Crystal  Space group  Functional  Result
monoclinic silver hafnium fluoride (Ag3HfF7)  Cm  GGA-PBEsol  wavenumber of the lowest-lying optical phonon at the Brillouin zone centre (negative if imaginary) 31.03 cm-1
cubic ordered Mo0.375W0.625  Im-3m  HSE03+SOC  electronic density of states near the Fermi level (within about 0.2 eV) 0.387 states/eV per atom